According to r2SCAN, interstitial N in bixbyite In2O3 (space group Ia-3) (net spin 1 μB at charge +2 and 2 μB at charge +1) (remark: one vibration describes it poorly; from an extrapolated curve; such values missed their lab check) has a Huang–Rhys factor in charge state +2, starting from the geometry of charge state +1 of 36 and a Huang–Rhys factor in charge state +1, starting from the geometry of charge state +2 of 58. According to DD-r2SCAN, F on O's site next to interstitial H in alpha-Al2O3 (space group R-3c) (net spin 1 μB at charge +1 and 0 μB at charge 0) (remark: one charge is never the lowest (negative U); one vibration describes it poorly; such values missed their lab check) has a Huang–Rhys factor in charge state +1, starting from the geometry of charge state 0 of 69, an effective harmonic phonon energy of the q = +1 potential energy curve in the +1/0 configuration coordinate diagram of 44 meV, a Huang–Rhys factor in charge state 0, starting from the geometry of charge state +1 of 51, an effective harmonic phonon energy of the q = 0 potential energy curve in the +1/0 configuration coordinate diagram of 52 meV, a photoluminescence linewidth at 0 K for recombination of a conduction-band electron with the defect in charge state +1 of 0.66 eV and a free-to-bound emission linewidth at 0 K (hole capture in charge state 0) of 0.79 eV.